DFT results

Formula & Symmetry & Case & Theory & Remark & Result \\
\hline
C & Fd-3m & Ga on C's site, charge 0, spin 1/2, about C3v symmetry, nucleus: C with 3 C at 1.49 to 1.50 Å and 1 Ga at 1.86 Å, with the most spin & DD-PBE0 on HSE06 geometries & - & A_iso(¹³C) 39.5 MHz; b(¹³C) (where A∥ = a + 2b) 39.7 MHz; ∫(ρ↑ − ρ↓) dV over the atom's Voronoi cell 0.319 electrons \\
4H-SiC & - & Ag(i), 4H polytype, charge 0, spin 1/2, about Cs symmetry, nucleus: C with 4 Si at 1.88 to 1.90 Å, 2.88 Å from the atom with the most spin, mean of 2 alike & r2SCAN on HSE06 geometries & this charge is never the stable one; in a test radical the isotropic part was over 25% off the all-electron value & A_iso(¹³C) 20.1 MHz; b(¹³C) (where A∥ = a + 2b) 3.16 MHz \\